Calculated properties

r2SCAN meta-GGA gives Pd2AuTe6 (P-31m) ((0001) biaxial strain, ε = -2.4%) an energy relative to the unstrained cell of 11.31 meV/atom and a mean in-plane stress, positive in tension of -2.996 GPa.
r2SCAN meta-GGA predicts that N-niobium pentoxide (No. 12) (-3.6% biaxial strain in the (001) plane, other dimensions held) (remark: doubtful: the cell isn't fully relaxed) has an energy relative to the unstrained cell of 45.62 meV/atom and a mean in-plane stress, positive in tension of -14.21 GPa.
r2SCAN meta-GGA gives ramsdellite titanium dioxide (+2% biaxial strain in the (100) plane, other dimensions held) an energy relative to the unstrained cell of 7.717 meV/atom and a mean in-plane stress, positive in tension of 5.189 GPa.
r2SCAN meta-GGA gives cubic hafnium(IV) nitride (No. 220) (-1.5% biaxial strain in the (110) plane) an energy relative to the unstrained cell of 6.516 meV/atom and a mean in-plane stress, positive in tension of -6.708 GPa.